## amorphous In-Zn mixed oxide with a molar In-to-Zn ratio of 1:1, In atom (bonded to 6 O; 2.76 Å from the defect) at interstitial H (charge -1; as H on metal; nearest metals Zn at 1.6 Å, In at 1.9 Å, Zn at 2.4 Å, Zn at 2.7 Å and In at 2.8 Å)
r²SCAN results
remark: such values missed their lab check, which had only other elements; a learned potential made the glass; usually not the lowest form at this charge
¹¹⁵In nuclear quadrupole coupling constant (C_Q): -207 MHz
EFG asymmetry parameter η: 0.58

## decomposition of *CHC to *CH and *C over γ-TiAl(110) with Al termination
harmonic transition-state theory on RPBE//rev-vdW-DF2 results
base-10 logarithm of the forward reaction rate constant in s⁻¹ at 200 °C: 3.6
base-10 logarithm of the forward reaction rate constant in s⁻¹ at 300 °C: 5.3
base-10 logarithm of the forward reaction rate constant in s⁻¹ at 400 °C: 6.5
log10 of the reverse rate coefficient in s⁻¹ per surface site at 300 °C, for unit coverages of the reacting species: 4.2

## Ga-doped wurtzite Al0.75Sc0.25N with Ga on 16.7% of cation sites, (0001) thin film under -1% biaxial strain, one quasirandom Al28Sc12Ga8N48 supercell
r2SCAN+rVV10 results
unit-cell volume per cation site: 22.55 Å³
axial ratio c/a: 1.596
average internal parameter u: 0.3840
σ∥ (mean in-plane stress, tensile positive): -3.6 GPa

## a shorted capacitor of polar (Pca21) HfO2 (001) between Ir(111) electrodes, 8 cation planes thick, fcc Ir strained to fit the film, abrupt single-domain model, polarization counted from cubic fluorite
HSE06 band edges on the r2SCAN+rVV10 line-up results
remark: this method missed its lab check; the electrode is strained by up to 6.4%
electron injection barrier at the electrode from which the polarization points away: 3.32 eV
conduction-band offset from the electrode Fermi level (P toward the interface): 3.36 eV
p-type Schottky barrier with polarisation pointing away from the interface: 2.82 eV
p-type SBH (polarization into the interface): 2.78 eV

## amorphous In-Ga-Zn-O (In:Ga:Zn = 2:1:2), O atom (bonded to 1 In and 3 Zn at 1.92 to 2.07 Å), pristine structure from quench run 1
r2SCAN with semicore states results
remark: such values missed their lab check; a learned potential made the glass; the sign means little, as η is near 1
¹⁷O quadrupole coupling C_Q (eQV_zz/h): -1.51 MHz

## amorphous In-Ga oxide (In:Ga = 1:5), Ga atom (bonded to 4 O; 3.65 Å from the defect) at an O vacancy holding one H (charge -1; as H on metal; the missing O was bonded to 3 Ga; nearest metals Ga at 2.1 Å, Ga at 2.2 Å, Ga at 2.3 Å, Ga at 3.1 Å and Ga at 3.7 Å)
HSE06 on r2SCAN geometries results
remark: such values missed their lab check; a learned potential made the glass; metals trap two of the electrons, and in HSE06 such forms are almost never as stable as charge +1; includes a lasting rearrangement of the glass
C_Q (e²qQ/h) of ⁷¹Ga: -17.6 MHz

## dissociative ionization of gaseous RhCl(PF3) by electron impact to give RhCl + PF3⁺ + 2 e⁻
PBE0-D3(BJ)//ωB97X-D3(BJ) results
remark: not checked against measurements; a ground state's spin is unsure
thermochemical threshold Eth(0 K): 13.09 eV

## gas-phase dissociation HfCl3(Me-amd)⁺ → HfCl2(Me-amd)⁺ + Cl, Me-amd: N,N'-dimethylacetamidinato
ωB97M-V//ωB97X-D3(BJ) results
remark: not checked against measurements
reaction energy for dissociation at 0 K: 2.36 eV

## ruthenium [#194], (0001) cleavage with P replacing Ru atoms at the fracture plane, 3.95 P atoms/nm² (1 per 4 primitive surface cells), charge-neutral supercell, cleaved between atomic layers 2.13 Å apart
RPBE on rescaled r2SCAN geometries results
remark: not checked against measurements
change in unrelaxed cleavage energy per P atom with respect to the pristine crystal: -1.68 eV
maximum traction under rigid separation (estimated at the r2SCAN peak-traction opening): 29.0 GPa
relative shift of the maximum traction from the pure-crystal value, estimated at the opening of maximum traction in r2SCAN: -17.1 %

## IrAl [Pm-3m], free-standing 1.12 nm thick (111) film, 13 atomic layers, both faces Al-terminated
r²SCAN results
remark: not checked against measurements
energy ΔE above the bulk crystal at T = 0 K with Al metal as the reservoir for atoms in excess of stoichiometry: 0.222 eV/atom
excess energy per unit nominal surface area at 0 K with metallic aluminum as the reference for surplus atoms: 1.49 J m-2

## a-SiO2 (4.1 OH/nm²), reaction O-H* + Hf(NMe2)4 → O-Hf(NMe2)3* + HNMe2 (Hf(NMe2)4 = tetrakis(dimethylamido)hafnium) at a full inhibitor layer of butanoic acid (bound by nPrCOOH + OH* → C4H7O2* + H2O; 3.4 per nm²), surface cell area 1.45 nm², p = 10 Pa
transition-state theory on HSE06-D3(BJ)//r2SCAN+rVV10 results
remark: not checked against measurements; an unconfirmed saddle; one patch of a glass that a learned potential made; the slab has a lower form; with estimated vibrations
log10 of the net rate per site in s⁻¹ at 150 °C, for this reaction in the absence of competing ones: -12.9
log10 of the net rate per site in s⁻¹ at 250 °C, for this reaction in the absence of competing ones: -11.4
log10 of the net rate per site in s⁻¹ at 350 °C, for this reaction in the absence of competing ones: -10.4

## dissociation of adsorbed CH3OH into adsorbed CH2OH and H on F-precovered Mo(110) (10.7 F atoms per nm²), lateral cell area: 1.12 nm²
harmonic transition-state theory on RPBE//rev-vdW-DF2 results
remark: the layer rearranges into a higher form than its reference, and a lower one may exist; the layer has a lower arrangement that the search missed; the barrier may be too high, as the path starts above the reactants' lowest state; counts from the reactant's rearranged layer; the top may be too high, as its layer is in a higher form than the reactant's
log10 of the reverse rate coefficient in s⁻¹ per surface site at 300 °C, for unit coverages of the reacting species: 0.0

## aqueous oxidation of the Si-Si bond of Si(SiH3)2(OH)-SiH3 (a cluster model of silicon) by H2O2 with H3O⁺, one-step oxidation mechanism, with 3 additional explicit waters, etchant as a preformed complex at 1 M
B3LYP-D4/C-PCM results
remark: this method missed its lab check
Gibbs free energy at 25 °C of the upper point relative to the lower point (points taken from the ωB97M-V barrier): 100.2 kJ/mol

## gas-phase ion-pair formation e⁻ + W(NtBu)(NMe2) → W(NMe2)⁻ + NtBu⁺ (rearranged) + e⁻
r2SCAN-D4//ωB97X-D3(BJ) results
remark: not checked against measurements; a ground state's spin is unsure
thermochemical threshold Eth(0 K): 10.93 eV

## the gas-phase ion-pair formation e⁻ + Mo(OH)2 → Mo(OH)⁺ + OH⁻ + e⁻
B2GP-PLYP-D3(BJ)//ωB97X-D3(BJ) results
remark: not checked against measurements
thermochemical threshold Eth(0 K): 10.06 eV

## amorphous In-Ga-Zn-O (In:Ga:Zn = 2:3:1), O atom (bonded to 3 In and 1 Ga at 1.90 to 2.62 Å), pristine structure from quench run 2
LAK on r2SCAN geometries results
remark: such values missed their lab check; a learned potential made the glass
¹⁷O quadrupole coupling C_Q (eQV_zz/h): 4.02 MHz

## the reaction Hf(N(CH3)2)(NH3)* → Hf(NH3)* + N(CH3)2* on Hf/N-terminated HfN(100)
harmonic transition-state theory on RPBE//rev-vdW-DF2 results
remark: the program warned about an electronic state
base-10 logarithm of the forward reaction rate constant in s⁻¹ at 200 °C: 0.3
base-10 logarithm of the forward reaction rate constant in s⁻¹ at 300 °C: 2.5
base-10 logarithm of the forward reaction rate constant in s⁻¹ at 400 °C: 4.1
log10 of the reverse rate coefficient in s⁻¹ per surface site at 300 °C, for unit coverages of the reacting species: 6.5

## gaseous FeBr(CO)4⁺, singlet, cation of: bromotetracarbonyliron
ωB97X-D3(BJ) results
remark: a ground state's spin is unsure
zero-point energy: 0.961 eV

## ionizing collision of an electron with a free PH(CF3) molecule producing P(CF3) + H⁺ + 2e
CCSD(T)//ωB97X-D3(BJ) results
remark: not checked against measurements
thermochemical threshold Eth(0 K): 16.85 eV

## InGaZnO4 [P2/m], W on In's site next to Zn on Ga's site, Ga and Zn ordered in rows, charge +2, on the In site with 6 O at 2.15 to 2.21 Å, atom: Zn with 5 O at 1.96 to 2.18 Å, part of the defect
r²SCAN results
net Bader charge on Zn in the ground state: 1.34 e
change in Zn Bader charge relative to the perfect crystal: 0.01 e

## interstitial O in a stack of orthorhombic Hf0.5Zr0.5O2 between W(001) electrodes, 6.6 Å from the electrode's outer plane at interface 1, in the orthorhombic Hf0.5Zr0.5O2, 7.5×10¹³ per cm²
HSE06 results
remark: one site in one model; the defect moves or rebonds away from this site
change in the electrode's Bader electron count caused by the defect: -0.91
O–Hf bond length, the shortest bond of the O atom: 2.14 angstrom
net atomic charge of O from Bader analysis: -1.41 e

## gas-phase reaction Ga(NH2)(NMe2)2 → Ga(NMe2)2 + NH2
a collision-limit estimate on ωB97M(2)//PBE0-D3(BJ) results
remark: not checked against measurements
upper-limit estimate of log10(k∞ / s⁻¹) at T = 200 °C: -22.9
upper-limit estimate of log10(k∞ / s⁻¹) at T = 300 °C: -15.7
upper-limit estimate of log10(k∞ / s⁻¹) at T = 400 °C: -10.7

## gas-phase dissociative electron attachment e⁻ + PCl2(OtBu) → PCl2 + OtBu⁻
r2SCAN-D4//ωB97X-D3(BJ) results
remark: not checked against measurements
thermochemical threshold Eth(0 K): 1.71 eV

## β-Si3N4(0001) surface terminated with 6.0 NH2 and 6.0 NH per nm², band of the antisymmetric N-H stretch of weakly hydrogen-bonded NH2 bonded to Si (one mode per cell) at the reacting site after the step N-H* + HfCp(NMe2)3 → N-Hf(C5H5)(NMe2)2* + HNMe2, A_cell = 1.5 nm²
PBEsol results
remark: not checked against measurements; the product may have lower forms
integrated IR absorption intensity per cell, polarised along the surface normal: 13 km/mol